r2SCAN gives FeAlGe2 in No. 64 a density of 6.15 g/cm³, an energy above competing phases of 208 meV/atom, a cohesive energy of 3.92 eV/atom and a states at Fermi level of 0.41 per eV per atom.

r2SCAN predicts that Nb3Ru in P4/mmm has a density of 9.44 g/cm³, an energy above competing phases of -23 meV/atom, a cohesive energy of 6.65 eV/atom and a states at Fermi level of 0.47 per eV per atom.

r2SCAN+rVV10 gives Al2HfSe5 in C2/m a density of 5.04 g/cm³, an energy above competing phases of 30 meV/atom and a cohesive energy of 4.63 eV/atom.

r2SCAN+rVV10 predicts that BaCdSe2 in No. 62 has a density of 5.73 g/cm³, an energy above competing phases of 22 meV/atom and a cohesive energy of 3.80 eV/atom.

r2SCANh predicts that Ba2CrMnRu2H12 in No. 7 has a density of 4.80 g/cm³ and an energy above competing phases of -1 meV/atom.

r2SCAN gives SrNbWTe5 in No. 11 a density of 6.76 g/cm³, an energy above competing phases of 86 meV/atom, a cohesive energy of 4.12 eV/atom and a states at Fermi level of 0.12 per eV per atom.

r2SCAN predicts that Au6AlSi in C2 has a density of 14.17 g/cm³, an energy above competing phases of 30 meV/atom, a cohesive energy of 3.71 eV/atom and a states at Fermi level of 0.26 per eV per atom.

r2SCAN predicts that Cd2Zn3O5 in No. 123 has a density of 7.04 g/cm³, an energy above competing phases of 170 meV/atom, a cohesive energy of 3.39 eV/atom and a states at Fermi level of 0.01 per eV per atom.

r2SCAN gives rutile (titanium(IV) oxide) a density of 4.25 g/cm³, an energy above competing phases of 14 meV/atom and a cohesive energy of 6.77 eV/atom. Experiment gives TiO2 (P42/mnm) a density of 4.25 g/cm³ (rutile, synthetic) and a cohesive energy of 6.5805 eV per atom (rutile, 0 K).

r2SCAN+U gives Cu2Co3O5 in No. 156 a density of 6.23 g/cm³ and an energy above competing phases of 48 meV/atom.

r2SCAN predicts that half-Heusler YAuSn in F-43m has a density of 8.95 g/cm³, an energy above competing phases of -176 meV/atom and a cohesive energy of 4.56 eV/atom.

r2SCAN+U gives Cu2MnTiO6 in No. 10 a density of 5.30 g/cm³, an energy above competing phases of 33 meV/atom and a states at Fermi level of 0.05 per eV per atom.